DFT results

formula & symmetry & case & method & remark & surface energy per unit area [J m⁻²] \\
\hline
PdAu6In2 & C2/m & (100) surface, 8.9 Å film & DFT-HSE06 & doubtful: it includes the strain energy of another functional's geometry & 0.91 \\